## W4Se5Te3 (space group Pm), V substituting for W (site 2 of 4), 1 in 8
rVV10 results
cell length a: 5.962 Å
lattice constant b: 3.454 Å
lattice parameter c: 13.58 Å
average bond length at the dopant site (6 nearest neighbors): 2.593 Å
change in cell volume per atom: -0.451 %

## rhombohedral rhodium(III) oxide (Rh2O3) (space group R-3c), (0001) slab, 4.7 Å film
revTPSS results
remark: doubtful: it includes the strain energy of another functional's geometry
surface formation energy: 1.37 J/m2

## tetragonal TaW3Si8 (space group P4/mmm)
DFT (r2SCAN) results
electronic DOS in a window of about ±0.4 eV centered on the Fermi energy: 0.208 states/eV per atom

## tetragonal TiRhCoAl(110) slab (space group P4mm), 4.2 Å film
DFT (r2SCAN) results
electronic DOS in a window of about ±0.2 eV centered on the Fermi energy: 0.698 states/eV per atom

## RuCoSi2Sb2 (space group R3m), neutral Ru-on-Sb antisite (next to 1 Co, 3 Ru and 6 Si), 24-atom cell
DFT (r2SCAN) results
electronic DOS in a window of about ±0.4 eV centered on the Fermi energy: 0.430 states/eV per atom

## tetragonal ScCu2 (space group I4/mmm), Li dopant on a Cu site, 1 in 18
PET-OMAD-S (machine-learned potential) results
substitutional energy: 0.52 eV

## orthorhombic In3GaSb4 (space group Amm2)
DFT-PBEsol results
elastic-constant Debye temperature T_D: 200.7 K

## Janus SnSSe (space group P3m1)
PBE+D3(BJ) results
heat of formation: -0.45 eV/atom

## tetragonal PbBi(110) slab (space group P4/mmm), 10.0 Å film
DFT-PBE results
WF: 3.68 eV

## cubic MnFePtGa(110) slab (space group F-43m), 8.5 Å film
DFT-PBE results
surface formation energy: 1.60 J/m2

## ReFe3 (space group P63/mmc), (0001) surface, 4.0 Å film
DFT (r2SCAN) results
remark: doubtful
surface formation energy: 3.12 J/m2

## trigonal gallium arsenide (GaAs) (space group P3m1), Fe dopant on a Ga site, 1 in 18
hybrid DFT (HSE06) results
remark: doubtful: the k-mesh, or the interpolation on it, may be too coarse
calculated largest gap near E_F: 0.464 eV
calculated occupied-unoccupied gap: 0.464 eV
net spin magnetisation per cell: 1 μB
highest spin magnetic moment among all atomic sites: 2.297 μB
expt.: undoped GaAs (phase not stated): band gap 1.43 eV (near room temperature)

## beta′-AuZn
DFT-PBE results
heat of formation: -0.21 eV/atom
expt.: formation enthalpy -46.1 kJ/mol (298 K)

## beta-silicon nitride(0001) slab (space group P6_3/m), 5.8 Å film
revPBE+D3(BJ) results
ionization potential (IP): 6.08 eV

## SiGe (space group P3m1), neutral Ge vacancy (site 4 of 4), 32-atom cell, Ge-rich
MACE-MPA-0 (machine-learned potential) results
defect formation enthalpy ΔH_f: 2.59 eV

## orthorhombic Pt2GeSi (space group Pmc2_1), Zn dopant on a Si site, 1 in 8
PET-OMat-S (machine-learned potential) results
substitutional energy: -0.03 eV